{"formula": "rock-salt ScSb(001) surface", "sg": "Fm-3m", "case": "slab thickness = 5.9 Å", "xc": "GGA-PBE", "remark": "doubtful", "near-Fermi-level density of states (DOS, window half-width ≈ 0.2 eV) [states/eV per atom]": 0.139}
{"formula": "MoW₂(001) surface", "sg": "I4/mmm", "case": "slab thickness = 14.2 Å", "xc": "optB88-vdW", "near-Fermi-level density of states (DOS, window half-width ≈ 0.2 eV) [states/eV per atom]": 0.838}
{"formula": "Ta₃Hf₂", "sg": "C2/m", "xc": "rev-vdW-DF2", "near-Fermi-level density of states (DOS, window half-width ≈ 0.2 eV) [states/eV per atom]": 1.374}
{"formula": "ilmenite (FeTiO₃)", "xc": "GGA-PBEsol", "near-Fermi-level density of states (DOS, window half-width ≈ 0.2 eV) [states/eV per atom]": 0.392, "spin polarisation near the Fermi level [%]": -100, "maximum local spin moment [μB]": 3.321, "experimental value": "ordered moment 4 μB (for Fe, approximate, neutron diffraction)"}
{"formula": "VScSi₄", "case": "(110)-oriented film, ca. 8 Å thick, in the ordered crystal's own setting, outermost Sc sites occupied by La", "xc": "r²SCAN", "remark": "doubtful: the cells may differ in a second way, such as a distortion that only some of them made, so their differences needn't come from the stated change", "near-Fermi-level density of states (DOS, window half-width ≈ 0.2 eV) [states/eV per atom]": 0.407, "spin polarisation near the Fermi level [%]": -8.21, "maximum local spin moment [μB]": 1.566}
{"formula": "HfWO4", "sg": "Cmmm", "case": "(010) surface, 6.9 Å film", "xc": "LDA", "near-Fermi-level density of states (DOS, window half-width ≈ 0.2 eV) [states/eV per atom]": 0.735}
{"formula": "WNbO₄(100) surface", "sg": "Cmmm", "case": "slab thickness = 7.0 Å", "xc": "GGA-PBEsol", "near-Fermi-level density of states (DOS, window half-width ≈ 0.2 eV) [states/eV per atom]": 0.751}
{"formula": "Al₂Ru₄NbTi", "sg": "R-3m", "xc": "GGA-PBE", "near-Fermi-level density of states (DOS, window half-width ≈ 0.2 eV) [states/eV per atom]": 0.550}
{"formula": "Al₅Co₂(001) surface", "sg": "C2/m", "case": "slab thickness = 11.9 Å", "xc": "GGA-PBE", "near-Fermi-level density of states (DOS, window half-width ≈ 0.2 eV) [states/eV per atom]": 0.484}
{"formula": "CoPtO₂ delafossite(11-20) surface", "case": "slab thickness = 5.6 Å", "xc": "GGA-PBEsol", "near-Fermi-level density of states (DOS, window half-width ≈ 0.2 eV) [states/eV per atom]": 0.637}
{"formula": "Al₂Mg(100) surface", "sg": "Cmcm", "case": "slab thickness = 6.2 Å", "xc": "GGA-PBE", "remark": "doubtful", "near-Fermi-level density of states (DOS, window half-width ≈ 0.2 eV) [states/eV per atom]": 0.537}
{"formula": "Hf2Zr2CN3", "sg": "R3m", "case": "(11-20) surface, 4.8 Å film", "xc": "r²SCAN", "near-Fermi-level density of states (DOS, window half-width ≈ 0.2 eV) [states/eV per atom]": 0.507}
{"formula": "TaWMo2", "sg": "Fm-3m", "case": "(110) surface, 4.5 Å film", "xc": "GGA-PBEsol", "near-Fermi-level density of states (DOS, window half-width ≈ 0.2 eV) [states/eV per atom]": 0.906}
{"formula": "AuLi₂Mg₃", "sg": "P-3m1", "xc": "GGA-PBE", "near-Fermi-level density of states (DOS, window half-width ≈ 0.2 eV) [states/eV per atom]": 0.337}
{"formula": "NiPtV(001) surface", "sg": "C2/c", "case": "slab thickness = 10.7 Å", "xc": "WC", "near-Fermi-level density of states (DOS, window half-width ≈ 0.2 eV) [states/eV per atom]": 0.891}
{"formula": "CoVB₂(100) surface", "sg": "I-4m2", "case": "slab thickness = 7.4 Å", "xc": "GGA-PBEsol", "near-Fermi-level density of states (DOS, window half-width ≈ 0.2 eV) [states/eV per atom]": 0.712}